{"formula": "Nb1 Ru2 Ti1", "sg": "Fm-3m", "xc": "SevenNet-0 (machine-learned potential)", "cell volume per atom [Å3/atom]": 15.4}